Calculated properties

Ge (germanium), P on a lattice site, 1 out of 54; r2SCAN (remark: doubtful: it includes the strain energy of another functional's geometry); substitution energy 0.37 eV
monoclinic W2AlGaB2 (space group No. 5), Pb atom occupying an Al lattice site, 1 out of 5; r²SCAN+SOC (remark: doubtful: it includes the strain energy of another functional's geometry); substitution energy 4.06 eV
orthorhombic SiSeS (space group No. 50), Br atom occupying a Se lattice site, 1 out of 16; MACE-MPA-0+D3(BJ) (machine-learned potential); substitution energy 0.15 eV
Hf2CN (space group P2/m), S substituting for N (site 1 of 2), 1 in 6; SevenNet-0 (machine-learned potential); substitution energy 1.48 eV
orthorhombic SbSI (antimony sulfide iodide) (space group No. 62), Se atom occupying an I lattice site, 1 out of 8; LDA (remark: doubtful: it includes the strain energy of another functional's geometry); substitution energy 1.90 eV
tetragonal WTaCuAl5 (space group No. 123), Ag atom occupying a Cu lattice site, 1 out of 4; PET-MAD-S 1.6 (machine-learned potential); substitution energy 0.86 eV
BiSb3SeTe5 (space group Cm), I substituting for Se, 1 in 4; PET-MAD-S 1.6+D3(BJ) (machine-learned potential); substitution energy 0.30 eV
orthorhombic Ti2SiGe (space group No. 47), Ga atom occupying a Si lattice site, 1 out of 8; r2SCAN; substitution energy 0.07 eV
tetragonal SrF2 (strontium difluoride) (space group No. 139), Pb atom occupying a Sr lattice site, 1-in-8 doping, with -2.25% equibiaxial strain parallel to (001); PET-OMat-S+D3(BJ) (machine-learned potential); substitution energy 4.80 eV
corundum-type indium sesquioxide (space group No. 167), Mo atom occupying an In lattice site, 1 out of 12; RPBE (remark: doubtful: it includes the strain energy of another functional's geometry); substitution energy 0.41 eV
aurostibite (gold diantimonide), Bi atom occupying a Sb lattice site, 1 out of 16; PBEsol; substitution energy 0.12 eV
trigonal W4S7Te (space group No. 156), Ta atom occupying a W lattice site (site 4 of 4), 1 out of 12; PBEsol (remark: doubtful: it includes the strain energy of another functional's geometry); substitution energy -0.82 eV
rhombohedral HfTa3C4 (space group No. 166), P atom occupying a C lattice site (next to 2 Hf and 4 Ta), 1-in-16 doping, with +3% equibiaxial strain parallel to (111); PBE; substitution energy 1.07 eV
MoN (space group P63/mmc), C substituting for N, 1 in 16; PBEsol; substitution energy 0.63 eV
orthorhombic HfO2 (hafnium dioxide) (space group No. 61), F atom occupying an O lattice site (4-fold site), 1 out of 32; SevenNet-l3i5 (machine-learned potential); substitution energy 0.26 eV
WSeTe, Nb atom occupying a W lattice site in a sheet, 1 out of 12; PBEsol (remark: doubtful); substitution energy -0.90 eV